Calculated properties

Crystal, Space group, Case, Method, Remark, Total spin moment ms of the cell [μB], Maximum site-projected spin moment [μB]
Bi3SbTe6, -, "Sb(Te) (q = 0) center (site 1 of 6) in a sheet, periodic cell with 20 atoms", PBE, "doubtful: the moment doesn't fit the electron count, so bands are partly filled on this k-mesh", 0.764, 0.081
Y2Si2O7, P21/m, "Ba substituting for Y, 1 in 8", PBE, -, 1, 0.174
Ga3Al9O16N2, "P1, triclinic", two solute atoms far from each other, PBE+D3(BJ), -, 2, 0.553
Si, R-3m, "neutral Si vacancy, under +1% of biaxial strain in the (111) plane, 32-atom cell", PBE, "doubtful: the moment doesn't fit the electron count, so bands are partly filled on this k-mesh", 0.627, 0.180
KS, "P-62m, hexagonal", "Br(S) center (site 2 of 2), 16.7% Br substitution", r2SCAN, doubtful, 0.500, 0.220
HgMnTe2, P-4m2, "In substituting for Hg, 1 in 8", LDA, doubtful, 0.001, 4.337
Ca2H2ClBr, P4mm, "S substituting for Cl, 1 in 4", r2SCAN, -, 1, 0.387
R-phase BiFeO3, -, "Pb(Bi) center, sublattice concentration 1/6", PBE, -, 1.003, 3.697
GeSi3O8, P-4, "As substituting for O (next to 2 Si), 1 in 16", PBE+D3(BJ), -, 1.001, 0.394
Ge3Si3N8, P-6, "Sb substituting for Ge, 1 in 6", PBE, doubtful, 0.333, 0.064
Mo4STe7, "P3m1, trigonal", "Sn(Mo) center (site 2 of 4), sublattice concentration 1/12", LDA, -, 0.000, 0.000
Al2PAs, R3m, "neutral Al vacancy (next to 3 As and 1 P), 28-atom cell", r2SCAN, "doubtful: the moment doesn't fit the electron count, so bands are partly filled on this k-mesh", 2.869, 0.244
Ge3N4, "P31c, trigonal", "V(N) (q = 0) center (site 2 of 4), periodic cell with 28 atoms", LDA, doubtful, 0.378, 0.067
MgZnO2, "R3m, rhombohedral", "Fe(Zn) center, +3% biaxial strain in the (0001) plane (cubic {111}), 1 in 7 substituted", PBE, "doubtful: the moment doesn't fit the electron count, so bands are partly filled on this k-mesh", 4.109, 3.565
chalcopyrite ZnSiAs2, I-42d, "neutral As vacancy, 32-atom cell", PBE, -, 0.923, 0.095
ScInGa2O6, R3, "Zn substituting for Ga (site 2 of 2), 25% Zn", PBE+U, -, 0.997, 0.111
Si2N2O, Cmc21, "neutral N vacancy, 30-atom cell", r2SCAN, -, 1, 0.186
BN, "P-6m2, hexagonal", "C(N) center (site 2 of 2), 12.5% C substitution", LDA, "doubtful: the moment doesn't fit the electron count, so bands are partly filled on this k-mesh", 0.876, 0.150
Rb2SnF6, P-3, "neutral Rb vacancy, 27-atom cell", PBE+D3, -, 1, 0.067
InAlAsSb, R3m, "neutral In vacancy, 28-atom cell", PBE+D3, "doubtful: the moment doesn't fit the electron count, so bands are partly filled on this k-mesh", 0.761, 0.391
Al4P3As, "R3m, rhombohedral", "Ge(P) center (site 2 of 3), sublattice concentration 1/12", LDA, "doubtful: the moment doesn't fit the electron count, so bands are partly filled on this k-mesh", 0.556, 0.228
matlockite-type BiOI, -, "Sn(Bi) center, sublattice concentration 1/8", LDA, doubtful, 0.075, 0.015
Na4CuPdF8, "P-1, triclinic", "V(F) (q = 0) center (site 3 of 4), periodic cell with 28 atoms", PBEsol, -, 3, 0.679
galaxite (MnAl2O4), -, "V(Al) (q = 0) center, periodic cell with 28 atoms", PBE, doubtful, 0.002, 3.826